DFT results

Calculations on vacancy-mediated migration of Si in titanium nitride in No. 225 (on Ti's site, paired with a vacancy of Ti) with RPBE on r2SCAN geometries (remark: the same calculation in r2SCAN missed its lab check) yield an activation energy of diffusion at a fixed vacancy concentration of 2.99 eV. Calculations on vacancy-mediated migration of Rh in copper dialuminide in No. 140 (on Al's site, paired with a vacancy of Al) with r2SCAN (remark: this method missed its lab check) yield an activation energy of diffusion at a fixed vacancy concentration of 0.88 eV. Calculations on vacancy-mediated migration of Sn in nickel monoaluminide in No. 221 (on Al's site, paired with a vacancy of Al) with r2SCAN (remark: this method missed its lab check; an upper bound) yield an activation energy of diffusion at a fixed vacancy concentration of 1.79 eV. Calculations on vacancy-mediated migration of Mn in ruthenium aluminide in No. 221 (on Ru's site, paired with a vacancy of Ru) with r2SCAN (remark: this method missed its lab check; an upper bound) yield an activation energy of diffusion at a fixed vacancy concentration of 2.16 eV. With r2SCAN, we obtain for Ag migration by the vacancy mechanism in WSi2 in I4/mmm (on W's site, paired with a vacancy of W) (remark: this method missed its lab check; may not be converged with the cell's size; an upper bound) an activation energy of diffusion at a fixed vacancy concentration of 6.74 eV. With r2SCAN, we obtain for vacancy-mediated migration of Ag in ditantalum nitride in No. 162 (on Ta's site, paired with a vacancy of Ta) (remark: this method missed its lab check) an activation energy of diffusion at a fixed vacancy concentration of 3.63 eV. With optB86b-vdW on r2SCAN geometries, we obtain for vacancy-mediated migration of Ru in vanadium nitride in No. 187 (on N's site, paired with a vacancy of N) (remark: the same calculation in r2SCAN missed its lab check; an upper bound; a lower path may be missing) an activation energy of diffusion at a fixed vacancy concentration of 2.08 eV. With optB86b-vdW on r2SCAN geometries, we obtain for vacancy-mediated migration of In in scandium trialuminide in No. 221 (on Al's site, paired with a vacancy of Al) (remark: the same calculation in r2SCAN missed its lab check) an activation energy of diffusion at a fixed vacancy concentration of 0.83 eV.